{"formula": "ferroelectric lithium metatantalate", "case": "S_O, 1 in 24", "xc": "HSE06", "theoretical widest gap near the Fermi level [eV]": 3.628, "theoretical gap between filled and empty levels [eV]": 3.628, "lab value": "undoped LiTaO3 (R3c): band gap 4.7 eV"}
{"formula": "stannite-type copper zinc tin sulphide", "xc": "GW (G₀W₀@r²SCAN)", "theoretical widest gap near the Fermi level [eV]": 0.537, "theoretical gap between filled and empty levels [eV]": 0.537}
{"formula": "MgMo3S4", "sg": "P-1", "case": "Sc_Mg, 1 in 4", "xc": "HSE06", "theoretical widest gap near the Fermi level [eV]": 1.080, "theoretical gap between filled and empty levels [eV]": 0.452, "net spin moment of the cell [μB]": 1, "largest spin moment on one atom [μB]": 0.375}
{"formula": "Ga7InSe5Te3", "sg": "P3m1", "case": "Sn_Ga (site 3 of 7), 1 in 21", "xc": "HSE06+D3(BJ)", "theoretical widest gap near the Fermi level [eV]": 0.770, "largest spin moment on one atom [μB]": 0.140}